When MnGe2SeTe2 (P3m1) is calculated with r2SCAN+rVV10 (remark: not the ground state; doubtful: the gap is so narrow that the bands may be crossed or inverted), the computed electronic band gap is 0.02 eV.
When ZrGe2N4 (R3m) is calculated with DFT-PBEsol, the electron band mass is 0.15 m_e.
We ran DFT-PBEsol on Cu2TiF6 (P-31m) and found that its softest optical mode frequency at q = 0 (negative if unstable) is 56.68 cm⁻¹.
We ran r2SCAN+D3(BJ) on SiGe4C (P3m1) (at 6 GPa) and found that its computed electronic band gap is 0.00 eV.